{"compound": "FeGeOS", "space_group": "P212121", "system": "(010) surface, 3.6 Å film", "method": "DFT (PBEsol)", "ionization potential [eV]": 4.6}
{"compound": "InGeS3", "space_group": "No. 162", "system": "2D sheet, 1-layer-thick film", "method": "r2SCAN+D3(BJ)-ATM", "ionization potential [eV]": 6.6}
{"compound": "CaOCl", "space_group": "No. 12", "system": "2D sheet, number of layers: 3", "method": "DFT-LDA", "ionization potential [eV]": 7.5}
{"compound": "Ta2TiO6", "space_group": "No. 136", "system": "(001) face, film thickness 8.9 Å", "method": "DFT (PBEsol)", "ionization potential [eV]": 4.3}